Ga2NP (P3m1) by PW91 (remark: doubtful: it includes the strain energy of another functional's geometry) => heat of formation -0.2 eV/atom
PbIr (Pm-3m) by GGA-PBEsol => heat of formation 0.6 eV/atom
Hg2PbSnS4 (Cmmm) by GGA-PBE (remark: doubtful: it includes the strain energy of another functional's geometry) => heat of formation -0.2 eV/atom
VKOTe (Pmm2) by GGA-PBEsol => heat of formation -1.1 eV/atom
Cd2Mg2Se3Te (Cm) by LAK => heat of formation -1.0 eV/atom
K2GeBr6 (P2_1/c) by PBE+D3(BJ) => heat of formation -1.3 eV/atom
Ga4NAsSb2 (R3m) by GGA-PBE (remark: doubtful: it includes the strain energy of another functional's geometry) => heat of formation 0.1 eV/atom
ZrSi5N8 (I-4) by PET-OMat-S (machine-learned potential) => heat of formation -1.0 eV/atom
FeMgSrH6 (F-43m) by GGA-PBEsol => heat of formation -0.4 eV/atom
SnCdSrH2 (P3m1) by r²SCAN => heat of formation -0.4 eV/atom
Cu3BrI2 (Cc) by GGA-PBE => heat of formation -0.3 eV/atom
Hf3CN2 (P2/m) by PET-OMAD-S (machine-learned potential) => heat of formation -1.7 eV/atom
AlGaInSb3 (P3m1) by GGA-PBE => heat of formation -0.1 eV/atom
GaIn3S6 (R3) by PET-OMAD-S+D3(BJ) (machine-learned potential) => heat of formation -0.7 eV/atom
FeCsBO3 (P2_12_12_1) by PBE+U => heat of formation -2.2 eV/atom
VCdO3 (Cmcm) by WC (remark: doubtful: it includes the strain energy of another functional's geometry) => heat of formation -1.9 eV/atom